Task: estimate the DFT-LDA result for an antiparallel bilayer of PtSe2 midway between AbC AcB and AbC BaC stacking (sites lettered from the bottom, anions in capitals, in an applied vertical field D/ε0, positive upward, atoms held fixed) (remark: not checked against measurements).
Answer: energy relative to AbC AcB stacking at 2 V/nm 38.09 meV per unit cell